Calculated properties

Crystal, Symmetry, System, Method, Remark, Result
Re₃TcGa₂Al₂Si₄, "P4mm, no. 99", -, r²SCAN, -, calculated band gap 0.39 eV
olivine-type Mn₂GeTe₄, -, (100) surface, r²SCAN+rVV10, -, work function 5.01 eV
ThMnNi4, F-43m, (111) surface, r²SCAN, -, adsorption energy of whole N2 in r2SCAN -1.21 eV
double perovskite strontium magnesium tungstate, "I4/m, no. 87", (100) surface, r²SCAN, -, surface energy 1.23 J/m2
β-tantalum heminitride, -, (112̄2) surface, r²SCAN, -, surface energy 2.98 J/m2
LaAcO3, P3m1, -, r²SCAN+rVV10, -, volume 17.2 Å³/atom
AgCuSiSe₃, "Cc, no. 9", (021) surface, r²SCAN, -, surface energy 0.31 J/m2
Cu₂ZnSiSe₂S₂, "C2, no. 5", (101) surface, r²SCAN, -, surface energy 0.50 J/m2
Zn₅In₄Ga₄S₁₇, "I4̄, no. 82", -, r²SCAN, -, electronic permittivity by r2SCAN 5.65
Cu3Ga4Se8, P1, (110) surface, r²SCAN, -, adsorption energy of whole H2O in r2SCAN -0.94 eV
Tl₁₃Sb₅O₂, "P2/c, no. 13", (010) surface, r²SCAN, -, adsorption energy of whole H2O in r2SCAN -0.23 eV
Co19Ir5, P-3m1, -, r²SCAN, -, shear modulus 109 GPa; Young's modulus 281 GPa
PaOI₃, "C2/m, no. 12", (601̄) surface, r²SCAN+rVV10, -, surface energy 0.13 J/m2
MgZn2O3, Cc, -, HSE06, -, magnetic moment 0.00 μB/atom
Zr₆SiBr₁₂, "R3̄, no. 148", (022̄1) surface, r²SCAN+rVV10, perhaps lowered by a distortion, surface energy 0.32 J/m2
chalcopyrite BeSiN2, I-42d, -, G0W0@r²SCAN, -, calculated least direct gap by G0W0 with spin-orbit coupling 5.73 eV; calculated excess of the least direct gap over the band gap by G0W0 with spin-orbit coupling 0.00 eV
Cs₄K₃Ge₁₃, "P3m1, no. 156", (112̄0) surface, r²SCAN, perhaps lowered by a distortion, surface energy 0.09 J/m2
Pd₃Au₇, "C2/m, no. 12", -, r²SCAN, -, shear modulus 29 GPa; Young's modulus 83 GPa
lanthanum indium oxide (LaInO₃), "R3c, no. 161", -, r²SCAN, -, bulk modulus 129 GPa
Sc₂Nb₃Al₂Si₂, "Pnma, no. 62", -, r²SCAN, -, magnetic moment 0.00 μB/atom
PdIn14Ge6S28, P1, (001) surface, r²SCAN, -, surface energy 0.28 J/m2
ZrInAl₂, "P4/mmm, no. 123", -, r²SCAN, -, volume 18.8 Å³/atom
KInSb₂, "P4₂/mnm, no. 136", -, r²SCAN+rVV10, -, formation energy -0.38 eV/atom
Sr₄Ti₃GeO₁₂, "P4/mnc, no. 128", -, r²SCAN, -, magnetic moment 0.00 μB/atom
CuAl2TaN4, P-3m1, (10-10) surface, r²SCAN, -, surface energy 2.05 J/m2
I-copper tungsten sulfide, "I4̄2m, no. 121", -, r²SCAN, -, shear modulus 16 GPa; Young's modulus 39 GPa
SrZnMn(PO₄)₂, "P1̄, no. 2", (011̄) surface, r²SCAN+U, -, adsorption energy of H2O on a metal or metalloid ion -0.86 eV; adsorption energy of NH3 on a metal or metalloid ion -0.81 eV; adsorption energy of H2O on a metal or metalloid ion less that of NH3 -0.05 eV
NaPrO₂, "I4₁/amd, no. 141", against: Si, G0W0@r²SCAN, 4f levels left out, calculated band gap by G0W0 5.50 eV
Mg₂ZnO₃, "Cmcm, no. 63", -, HSE06, -, volume 9.4 Å³/atom
Nd₃AsSe₃, "I4₁32, no. 214", -, r²SCAN+rVV10, -, formation energy -2.04 eV/atom
iridium monoboride (IrB), "P6₃/mmc, no. 194", -, r²SCAN, -, density 16.18 g/cm³; energy above competing phases 35 meV/atom; cohesive energy 6.85 eV/atom; states at Fermi level 0.14 per eV per atom
BaCuGe, "C2/m, no. 12", -, r²SCAN, -, volume 26.5 Å³/atom